Simulation summary

Q: What does PBEsol give for a (0001) film of MgAg3 (about 7 Å thick, with Cd for the outermost Ag)?
A: The mean distance to the nearest neighbour is 2.861 Å, the height between the outermost atoms is 5.297 Å and the distance from a replaced site to the nearest atom of the rest of the film is 2.897 Å.

Q: What does HSEsol give for silicon substituting for carbon (Si_C) in β-CdC2O4 (1 in 8)?
A: The theoretical widest gap near the Fermi level is 4.345 eV and the theoretical gap between filled and empty levels is 4.345 eV.

Task: estimate the HSE06 result for a neutral tellurium self-interstitial (Te_i) in SrPbTeO6 [P312, trigonal] (27-atom cell).
Answer: largest shift of a host atom 1.750 Å

Q: What does PBEsol give for silicon substituting for germanium (Si_Ge) (10-fold site) in ScFe6Ge4 [R-3m, rhombohedral] (1 in 16) (remark: not the ground state)?
A: The substitution energy is -0.62 eV.